ordered In₀.₆Ga₀.₂Al₀.₂N [#160], neutral In vacancy (V_In) (site 2 of 3), 30-atom cell, from the pure elements / GGA-PBE / formation enthalpy: 5.61 eV
TiSi [Cmmm], neutral Si-on-Ti antisite, 32-atom cell, Si-rich / r²SCAN / formation enthalpy: 0.49 eV
BaTiO3 [Amm2], neutral O vacancy (next to 1 Ti), 30-atom cell, from the pure elements / revPBE (remark: doubtful: it includes the strain energy of another functional's geometry) / formation enthalpy: 5.28 eV
diamond-cubic Ge [#227], neutral Cu interstitial (Cuᵢ), 32-atom cell, from the pure elements / SevenNet-l3i5 (machine-learned potential) / formation enthalpy: 1.25 eV
In2GaAl2P5 [Cm], neutral In vacancy (site 2 of 2), 30-atom cell, from the pure elements / PBEsol+D3 (remark: doubtful: it includes the strain energy of another functional's geometry) / formation enthalpy: 4.00 eV
NbWS₂Se₂ [#156], neutral W vacancy (V_W), 24-atom cell, from the pure elements / DFT-LDA (remark: doubtful: it includes the strain energy of another functional's geometry) / formation enthalpy: 5.12 eV
greenockite (CdS), neutral Cd interstitial (Cdᵢ), 36-atom cell, Cd-rich / r²SCAN / formation enthalpy: 2.59 eV
Ge3Si [P3m1], neutral Ge interstitial, 36-atom cell, Ge-rich / DFT-LDA (remark: doubtful: it includes the strain energy of another functional's geometry) / formation enthalpy: 2.70 eV
GeSSe [#5], neutral Li interstitial (Liᵢ), 36-atom cell, from the pure elements / SevenNet-l3i5+D3(BJ) (machine-learned potential) / formation enthalpy: -2.09 eV
ZnSiN₂ [#160], neutral N interstitial (Nᵢ), 28-atom cell, from the pure elements / SevenNet-l3i5+D3(BJ) (machine-learned potential) / formation enthalpy: 2.19 eV
ordered Hf₀.₇₅Zr₀.₂₅O₂ [#121], neutral O vacancy (V_O) (next to 1 Hf and 1 Zr), 24-atom cell, from the pure elements / SevenNet-l3i5+D3(BJ) (machine-learned potential) / formation enthalpy: 6.26 eV
TiAl3 [Cmmm], neutral Ti vacancy, 36-atom cell, Ti-rich / PET-OMat-S (machine-learned potential) / formation enthalpy: 1.79 eV